Computed values

Formula & Space group & Case & Functional & Remark & Result \\
\hline
ordered HgS$_{0.375}$Se$_{0.5}$Te$_{0.125}$ & P4/mmm & - & MS2 & doubtful & near-Fermi-level density of states (DOS, window half-width ≈ 0.4 eV) 0.366 states/eV per atom \\
Be$_4$CdS$_2$Se$_3$ & Imm2 & - & HSE06 & doubtful & harmonic mean of the directional hole effective masses 0.556 m0 \\
zirconium silicon telluride (ZrSiTe) & - & two-dimensional crystal, +3% uniaxial strain along the shortest lattice vector & r²SCAN & doubtful & strain energy E$_s$ 11.00 meV atom⁻¹ \\
Mo$_2$Si$_2$V & P4/mbm & - & PET-OMAD-S (machine-learned potential) & - & formation energy per atom -0.40 eV atom⁻¹ \\
Ba$_2$FLiO$_2$ & R$\bar{3}$m & - & HSE06+BSE & - & E$_b$ (lowest direct exciton) 1.210 eV; E$_X$ (lowest bright state) 3.828 eV; index of refraction n at a wavelength of 589 nm accounting for electron-hole attraction 1.836 \\
Co$_3$FeNi & P2$_1$/m & - & r²SCAN & - & magnetic moment per atom 1.81 μ_B/atom \\
YLuH2O2S2 & Pm & -1.2% biaxial strain in the (001) plane & HSE06 & - & calculated electronic band gap 3.66 eV \\
ordered Hf$_{0.5}$Ti$_{0.5}$SeTe & P3m1 & external pressure of 1.5 GPa & r2SCAN+rVV10 & - & a 3.736 Å; c lattice constant 12.61 Å; density ρ 6.966 g/cc; mean nearest-neighbour distance 2.669 Å; Hf-site bond length averaged over the 6 nearest neighbours 2.746 Å \\
MnCo & Pnma & - & HSE06 & - & volume per atom 9.9 Å³ per atom \\
GaMn$_3$Se$_8$V & R3m & - & PBEsol & doubtful & volume per atom 19.1 Å³ per atom \\
CoPt$_4$ & I4/mmm & FM ordering & r2SCAN-L & - & calculated electronic band gap 0.00 eV \\
Hf$_2$MnS$_3$Se$_3$ & Cm & - & r2SCAN+rVV10 & - & magnetic moment per atom 0.33 μ_B/atom \\
O$_8$SnSr$_4$W & P4/mmm & +3% uniaxial strain parallel to [100] & PBEsol & - & volume per atom 14.6 Å³ per atom \\
ordered In$_{0.5}$Al$_{1.5}$S$_{0.5}$Te$_{2.5}$ & Cm & - & r2SCAN+rVV10 & - & density ρ 4.780 g/cc; mean nearest-neighbour distance 2.538 Å; a 20.73 Å; b lattice parameter 4.161 Å; c lattice constant 7.103 Å; β (conventional cell) 100.9 ° \\
Fr4Mg2Se3O & Cm & - & MS2 & - & calculated electronic band gap 2.12 eV \\
Pb$_4$Pd$_3$ & C2/m & - & r²SCAN & - & volume per atom 23.0 Å³ per atom \\